Simulation summary

formula & system & method & remark & result \\
\hline
reaction Ru(acac)2(CO)2* → Ru(acac)2(CO)* + CO* on Ru(10-15) precovered with 4.1 CH3 per nm² & 1.69 nm² cell, acac: acetylacetonate & r²SCAN+rVV10//rev-vdW-DF2 & the same calculation in rev-vdW-DF2 missed its lab check on clean surfaces' barriers; any barrier to entering the layer is left out & transition-state energy referenced to the vapor-phase reactant -3.00 eV \\
(CH$_3$)$_3$CNH$_2$* dissociation to CH$_3$C(CH$_2$)(CH$_3$)NH$_2$* + H* on CO/Mo(110) with 10.7 CO species/nm² & surface cell area 1.12 nm² & rev-vdW-DF2 & this method missed its lab check on clean surfaces' barriers; any barrier to entering the layer is left out & transition-state energy referenced to the vapor-phase reactant 0.29 eV \\
reaction Rh(hfac)(CO)$_2$* → Rh(CF$_3$C(O)CC(CF$_3$)O)(CO)$_2$* + H* on Rh(111) precovered with 7.6 O per nm² & 1.57 nm² cell, hfac: hexafluoroacetylacetonate & r²SCAN+rVV10//rev-vdW-DF2 & the same calculation in rev-vdW-DF2 missed its lab check on clean surfaces' barriers; the layer has a lower arrangement that the search missed; the barrier may be too high, as the path starts above the reactants' lowest state; the surface itself rearranges; the layer rearranges into a higher form than its reference, and a lower one may exist; the search may have missed a lower arrangement of the layer; the slab's lower magnetic state isn't used & transition-state energy referenced to the vapor-phase reactant -0.12 eV; coverage-induced shift of the transition-state energy from its clean-surface value, both relative to the gas phase 2.66 eV \\
the reaction Ir(CH2CHCH2)3* → Ir(CH2CHCH2)2(CH2CCH2)* + H* on Ir(111) precovered with 1.9 CH2CHCH2 per nm² & 1.61 nm² cell & RPBE//rev-vdW-DF2 & any barrier to entering the layer is left out & transition-state energy referenced to the vapor-phase reactant 1.78 eV \\